## tetragonal FeCuSb (P4/nmm, #129)
r²SCAN results
cell volume per atom: 15.9 Å³/atom

## tetragonal NiTi$_{2}$H$_{2}$ (I4/mmm, #139)
HISS results
remark: doubtful: it relaxed to a cell whose proportions differ from the given one's by over 8%; without LO-TO splitting
highest phonon wavenumber at q = 0 (without LO–TO splitting): 1432 cm^-1

## cubic IrAsTe (P2$_{1}$3, #198)
rev-vdW-DF2 results
cell volume per atom: 20.4 Å³/atom

## monoclinic Au$_{5}$YBa$_{2}$S$_{6}$ (C2/m, #12)
optB88-vdW results
effective mass of electrons: 0.42 m_0